Within r2SCAN+rVV10, rutile-phase TiO2 containing 2 Al in place of Ti and 1 vacant O site per 16 formula units (one SQS supercell relaxed to zero stress, Cm symmetry) (remark: not checked against measurements) is found to have a theoretical bandgap of 2.32 eV.

Within HSE06 on r2SCAN+rVV10 geometries, the α-PbO2 phase of TiO2 with 2 Al substituting for Ti and 2 Cl for O per 8-formula-unit cell (energetically most favorable arrangement found, stress-free cell (P-1)) (remark: not checked against measurements; the α-PbO2-type cell is partly reconstructed; the α-PbO2-type cell's phonons weren't tested) is found to have a theoretical bandgap of 4.07 eV.

a 3-layer stack of MoSi2N4 in AbBcBbA CaAbAaC AbBcBbA stacking (sites labeled bottom to top, uppercase for anions and lowercase for cations) was studied in rev-vdW-DF2 (remark: not checked against measurements), where its theoretical bandgap equals 1.58 eV.

wz-GaN with a cation-site Y concentration of 25% (zero pressure, one Ga36Y12N48 SQS) was studied in HSE06 on r2SCAN+rVV10 geometries (remark: this method missed its lab check), where its theoretical bandgap (counting any defect levels) equals 3.09 eV.

o-ZrO2 (Pca2₁, polar) ((011)-oriented film, +1% biaxial strain) was studied in r2SCAN+rVV10 (remark: not checked against measurements), where its theoretical bandgap equals 4.37 eV.

Within r2SCAN+rVV10, the (21-30)-oriented 180° domain wall in GaN with the wurtzite structure (IDB*, kink density 1 per 2.5 cells, wall displacement via kink migration, ε_xx = ε_yy = -1% with z along the polar axis) (remark: not checked against measurements; small changes of the gap are unreliable) is found to have a theoretical bandgap (of a single domain, on the supercell's k-mesh) of 2.41 eV, a theoretical bandgap (with the walls, on the supercell's k-mesh) of 2.47 eV, a VBM position relative to the single-domain VBM of -0.02 eV and a ΔE_CBM (vs. single domain) of 0.04 eV.

Within HSE06 on r2SCAN+rVV10 geometries, Al0.67Sc0.33N with dual cation substitution by Ca (2.08%) and Hf (2.08%) in the layered-hexagonal (h-BN-type) phase, layers held planar (zero pressure, one Al30Sc16HfCaN48 SQS) (remark: this method missed its lab check) is found to have a theoretical bandgap (counting any defect levels) of 2.74 eV.

a 3-layer stack of GaSe in AbbA BccB AbbA stacking (sites labeled bottom to top, uppercase for anions and lowercase for cations) was studied in HSE06 on r2SCAN+rVV10 geometries (remark: not checked against measurements), where its theoretical bandgap equals 2.24 eV.

Within DD-PBE0 on r2SCAN+rVV10 geometries, anatase TiO2 with 1 Ti replaced by Si in a supercell of 8 formula units (epitaxial (001) film, -2% in-plane biaxial strain, P-42m symmetry) (remark: not checked against measurements; its symmetry isn't settled) is found to have a theoretical bandgap of 3.39 eV.

Within HSE06 on r2SCAN+rVV10 geometries, Ca/Hf co-substituted wurtzite GaN with cation-site fractions of 12.5% Ca and 12.5% Hf (zero pressure, one Ga36Ca6Hf6N48 SQS) (remark: this method missed its lab check) is found to have a theoretical bandgap (counting any defect levels) of 2.39 eV.

Within HSE06 on r2SCAN+rVV10 geometries, Zn/Si co-substituted wurtzite GaN with cation-site fractions of 16.7% Zn and 16.7% Si ((0001)-oriented film at 0% biaxial strain, single Ga32Zn8Si8N48 special quasirandom structure) (remark: this method missed its lab check) is found to have a theoretical bandgap (counting any defect levels) of 2.69 eV.

polar orthorhombic (Pca21) Hf0.5Zr0.5O2 with uncompensated vacancies on 3.12% of the O sites (stress-free, one quasi-random Hf16Zr16O62 cell) was studied in PBEsol (remark: not checked against measurements), where its theoretical bandgap (counting any defect levels) equals 1.41 eV.

Within r2SCAN+rVV10, P21/c ZrO2 with 6.25% of the cations replaced by Y and 6.25% by Ta (film constrained in plane to the (001) net of the polar phase, biaxially strained by +2%, own lowest-energy orientation, alloy modeled by one Zr28Y2Ta2O64 SQS) (remark: not checked against measurements) is found to have a theoretical bandgap (counting any defect levels) of 4.03 eV.

layered hexagonal (held flat) AlN with Ca on 8.33% of the cation sites and Ta on 4.17% of the cation sites (stress-free, one quasi-random Al42Ca4Ta2N48 cell) was studied in PBEsol (remark: the same calculation in HSE06 missed its lab check), where its theoretical bandgap (counting any defect levels) equals 1.75 eV.

Within DD-PBE0 on r2SCAN+rVV10 geometries, rutile-structured TiO2 ((100) film at -3% biaxial strain, space group Pnnm) (remark: not checked against measurements) is found to have a theoretical bandgap of 3.26 eV.

Within r2SCAN+rVV10, the 180° ferroelectric domain wall parallel to (010) in the polar orthorhombic (Pca2_1) phase of Hf0.5Zr0.5O2 (with the tetragonal pattern kept and the polar layers in register, cations ordered in planes that alternate along c, at +2% biaxial strain across the polar axis) (remark: not checked against measurements) is found to have a theoretical bandgap (of a single domain, on the supercell's k-mesh) of 4.49 eV, a theoretical bandgap (with the walls, on the supercell's k-mesh) of 4.47 eV, a VBM position relative to the single-domain VBM of 0.03 eV and a ΔE_CBM (vs. single domain) of 0.02 eV.

monoclinic (P21/c) ZrO2 with Sr on 3.12% of the cation sites and compensating vacancies on 1.56% of the O sites (clamped to the polar phase's (001) plane at +1% biaxial strain, in its own lowest orientation, one quasi-random Zr31SrO63 cell) was studied in HSE06 on r2SCAN+rVV10 geometries (remark: not checked against measurements), where its theoretical bandgap (counting any defect levels) equals 5.22 eV.

Within PBEsol, h-AlN (layers fixed flat) with 25% Sc on the cation sublattice in fully substituted c-axis columns (fully relaxed Al36Sc12N48 supercell) (remark: the same calculation in HSE06 missed its lab check) is found to have a theoretical bandgap (counting any defect levels) of 1.42 eV.

wurtzite Al0.75Sc0.25N with La on 16.7% of the cation sites ((0001) film at +2% biaxial strain, one quasi-random Al28Sc12La8N48 cell) was studied in PBEsol (remark: the same calculation in HSE06 missed its lab check), where its theoretical bandgap (counting any defect levels) equals 2.09 eV.

Within HSE06 on r2SCAN+rVV10 geometries, the AbC/AcB structure of antiparallel (AP) bilayer ZrSe2 (at 2 GPa vertical pressure, sites listed from the bottom up, capitals for anions) (remark: not checked against measurements) is found to have a theoretical bandgap of 1.14 eV.

polar orthorhombic (Pca21) Hf0.5Zr0.5O2 with Ce on 6.25% of the cation sites ((111) film under +3% biaxial strain, one quasirandom Hf15Zr15Ce2O64 supercell, lowest of the unconstrained polarization-reversal paths found, 32 f.u. reversed) was studied in HSE06 on r2SCAN+rVV10 geometries, where its theoretical bandgap (at the transition state) equals 3.95 eV.

rutile-phase TiO2 containing 2 Al in place of Ti and 1 vacant O site per 8 formula units (lowest-energy configuration found, (110) film under -2% biaxial strain, space group Cm) was studied in DD-PBE0 on r2SCAN+rVV10 geometries (remark: not checked against measurements), where its theoretical bandgap equals 3.86 eV.

layered hexagonal (held flat) GaN with Ca on 8.33% of the cation sites and Ge on 8.33% of the cation sites (stress-free, one quasi-random Ga40Ca4Ge4N48 cell) was studied in HSE06 on r2SCAN+rVV10 geometries (remark: this method missed its lab check), where its theoretical bandgap (counting any defect levels) equals 2.35 eV.

Within HSE06 on r2SCAN+rVV10 geometries, the 4-layer hexagonal (4H) form of PbZrO3 (stress-free, space group Cc) (remark: not checked against measurements; the 4H hexagonal cell's phonons weren't tested) is found to have a theoretical bandgap of 4.47 eV.

Within HSE06, Y,Ge-codoped polar orthorhombic (Pca2_1) ZrO2 with Y on 12.5% and Ge on 6.25% of the cation sites and compensating vacancies on 3.12% of the O sites (zero pressure, one Zr26Y4Ge2O62 SQS) (remark: not checked against measurements; the polar phase is strongly distorted) is found to have a theoretical bandgap (counting any defect levels) of 5.37 eV.

the (10-10)-oriented 180° domain wall in CdS with the wurtzite structure (m-plane IDB*, +3% basal-plane biaxial strain) was studied in HSE06 on r2SCAN+rVV10 geometries (remark: not checked against measurements; small changes of the gap are unreliable), where its theoretical bandgap (of a single domain, on the supercell's k-mesh) equals 2.05 eV, its theoretical bandgap (with the walls, on the supercell's k-mesh) equals 2.05 eV, its VBM position relative to the single-domain VBM equals 0.02 eV and its ΔE_CBM (vs. single domain) equals 0.01 eV.

Within r2SCAN+rVV10, the 180° ferroelectric domain wall parallel to (010) in the polar orthorhombic (Pca2_1) phase of HfO2 (with the tetragonal pattern reversed and the polar layers in register, which is locally Pbca, strained across the polar axis by -1.5% along a and 0% along b) (remark: not checked against measurements) is found to have a theoretical bandgap (of a single domain, on the supercell's k-mesh) of 4.98 eV, a theoretical bandgap (with the walls, on the supercell's k-mesh) of 4.90 eV, a VBM position relative to the single-domain VBM of -0.01 eV and a ΔE_CBM (vs. single domain) of -0.10 eV.

rutile TiO2 with 1 Zn for Ti and 2 interstitial H in 8 formula units (lowest arrangement found, stress-free, space group Cm) was studied in r2SCAN+rVV10 (remark: not checked against measurements), where its theoretical bandgap equals 2.80 eV.

Within PBEsol, AlN with dual cation substitution by Mg (16.7%) and Ta (8.33%) in the layered-hexagonal (h-BN-type) phase, layers held planar (epitaxial constraint: wurtzite-phase (0001), biaxial strain +3%, single quasirandom configuration, Al36Mg8Ta4N48) (remark: the same calculation in HSE06 missed its lab check) is found to have a theoretical bandgap (counting any defect levels) of 0.66 eV.

wz-Al0.75Sc0.25N with a cation-site Y concentration of 8.33% (zero pressure, one Al32Sc12Y4N48 SQS) was studied in PBEsol (remark: the same calculation in HSE06 missed its lab check), where its theoretical bandgap (counting any defect levels) equals 3.17 eV.

wurtzite ZnO with La on 8.33% of the cation sites and compensating vacancies on 4.17% of the cation sites (stress-free, one quasi-random Zn42La4O48 cell) was studied in r2SCAN+rVV10 (remark: the same calculation in HSE06 missed its lab check), where its theoretical bandgap (counting any defect levels) equals 1.60 eV.

Within HSE06 on r2SCAN+rVV10 geometries, antipolar o-HfO2 (Pbca) with 3.12% of cation sites occupied by Gd and 3.12% by Ta (zero pressure, one Hf30GdTaO64 SQS) (remark: not checked against measurements; 4f levels left out) is found to have a theoretical bandgap (counting any defect levels) of 5.44 eV.